Simulation summary

LAK on r²SCAN geometries run on amorphous InGaZnO4, In atom (neighbours O at 2.12, 2.13, 2.13, 2.16, 2.28 and 2.35 Å; nearest metal Zn at 2.95 Å; 5.66 Å from the defect) at an O vacancy holding one H (charge 0; as H on metal; the missing O was bonded to 1 Ga and 2 Zn; nearest metals Ga at 1.7 Å, Zn at 2.1 Å, In at 2.6 Å, Zn at 3.0 Å and Zn at 3.4 Å) (remark: a learned potential made the glass; this form is never the stable one in HSE06) finished: integrated s spin density within the atom's PAW sphere = 0.001 electrons, atomic p spin population (PAW sphere) = 0.000 electrons, d-projected spin population within the atomic PAW sphere = 0.000 electrons